Simulation summary

Crystal; Symmetry; Theory; Remark; Result
Ir5RuV2; Amm2; r2SCAN; -; enthalpy of formation -0.51 eV/atom
Bi4Ti7; C2/m; r2SCAN; -; Fermi-level density of states 0.61 per eV per atom
LiBaTaS4; P21/m; r2SCAN+rVV10; -; "shortest Ta–S distance 2.25 Å; shortest Li–S distance 2.56 Å; shortest Ba–S distance 3.10 Å"
CrF2H2; C2/m; r2SCAN+U+rVV10; -; "first-neighbor distance r(H–H) 0.75 Å; shortest Cr–F distance 1.99 Å"
B2GeNi6; Immm; r2SCAN; -; "unscreened intraband plasma energy 2.96 eV; lowest bare plasma energy over all polarisations 2.84 eV; position of the lowest plasmon resonance 21.58 eV; −Re(ε)/Im(ε) at a wavelength of 633 nm 0.29; percentage of solar radiation absorbed by an opaque slab 37 %; T_lum (film thickness 10 nm) 26 %"
CsH2RbSe2; Pm; r2SCAN+rVV10; -; "Cs-site V_zz 3.22 ×10²¹ V/m²; asymmetry parameter of the electric field gradient at Cs 0.02; magnitude of the Cs quadrupole coupling constant 0.267 MHz; highest ν_NQR(Cs) 0.057 MHz; Rb-site V_zz 1.42 ×10²¹ V/m²; asymmetry parameter of the electric field gradient at Rb 0.09"
Cu3MnZr4; P4/mmm; r2SCAN; -; "L* value 74; CIELAB a* 3; b* value 6; CIELAB chroma C* 7"
Ca3Ir2Si3; Cmcm; r2SCAN; -; "average Ca Bader charge 1.38 e; average Ir Bader charge -2.22 e; average Si Bader charge 0.10 e"
Ba2PtAg; Amm2; r2SCAN; metallic, and in good metals electrons carry most of the heat; "ratio of bulk to shear moduli (K/G) 2.17; longitudinal speed of sound 2.71 km s⁻¹; shear wave velocity 1.45 km s⁻¹; v_m 1.62 km s⁻¹; characteristic Debye temperature Θ 151 K; minimum phonon thermal conductivity 0.31 W/m·K"
SrMg2Ga2; I4/mmm; r2SCAN; -; "Sr 4d projected DOS at the Fermi level (states/eV per Sr atom) 0.42; Ga 4s projected DOS at the Fermi level (states/eV per Ga atom) 0.034; Ga 4p projected DOS at the Fermi level (states/eV per Ga atom) 0.70"
AuIn5Te8; P-42m; r2SCAN+rVV10; -; "average Au Bader charge -0.28 e; average In Bader charge 0.79 e; average Te Bader charge -0.46 e"
C14H16O8S; P2_1; r2SCAN+rVV10; -; "shortest H–O distance 0.97 Å; shortest C–H distance 1.08 Å; shortest C–O distance 1.20 Å; first-neighbor distance r(C–C) 1.39 Å; shortest O–S distance 1.43 Å"
Au5Pd2Zn5; C2/m; r2SCAN; -; "optical dielectric constant (real part, 633 nm) -17; imaginary relative permittivity (2nk) at 633 nm 7.3"
Pd3Sc7; P6_3mc; r2SCAN; -; V/N 21.6 Å³/atom
La2O12Se3; R-3c; r2SCAN shifted to the HSE06 gap; -; "static refractive index n(0) 1.56; ε_∞ 2.42; RI at 589 nm 1.57; Δn (long-wavelength limit) 0.002; Δn at 589 nm 0.002; Abbe number 50"
Mn5O24P6Ti; P1; r2SCAN+U; -; "C24 -1.5 GPa; C25 -9.4 GPa; C26 1.4 GPa; C34 -1.5 GPa; C35 -8.4 GPa; C36 1.3 GPa"
MnPt6Zn5; Cmmm; r2SCAN; -; "Mn-site V_zz -2.15 ×10²¹ V/m²; asymmetry parameter of the electric field gradient at Mn 0.11; magnitude of the Mn quadrupole coupling constant 17.1 MHz; highest ν_NQR(Mn) 5.13 MHz"
CsAcPdO3; C2/m; r2SCAN shifted to the HSE06 gap; -; "static refractive index n(0) 2.15; ε_∞ 4.61; RI at 589 nm 2.25; Δn (long-wavelength limit) 0.270; Δn at 589 nm 0.381; lowest photon energy with direct absorption coefficient α_dir ≥ 1 μm⁻¹ 3.06 eV"
Ca3GaN3; R3m; r2SCAN; -; "density-of-states mass of conduction electrons 0.30 m0; effective conduction band density of states (300 K) 4.2e+18 per cm³; energy separation between the two lowest conduction bands 2.34 eV; hole effective mass m_p* 4.6 m0; hole density-of-states effective mass 11 m0; effective density of states in the valence band at 300 K 9.1e+20 per cm³"
Br6CaRb4; R-3c; r2SCAN+rVV10; -; "modulus of elasticity in shear 9.4 GPa; modulus of elasticity 23.5 GPa; Poisson's ratio ν 0.26; volumetric mass density 3.56 g/cm3; inverse volume compressibility 16.0 GPa; universal anisotropic index 0.21"
IrRh2Sc4; R-3m; r2SCAN; -; "L* value 76; CIELAB a* 6; b* value 11; CIELAB chroma C* 13"
BaCaF4; P4/mmm; r2SCAN; -; conduction-band effective mass 0.69 m0
AgBa3S6U; R-3c; r2SCAN+rVV10; -; "Ag-site V_zz -2.81 ×10²¹ V/m²; asymmetry parameter of the electric field gradient at Ag 0.00; Ba-site V_zz 5.80 ×10²¹ V/m²; asymmetry parameter of the electric field gradient at Ba 0.96; magnitude of the Ba quadrupole coupling constant 33.1 MHz; highest ν_NQR(Ba) 18.9 MHz"
CrMo5W2; P2/m; r2SCAN; -; Fermi-level density of states 0.43 per eV per atom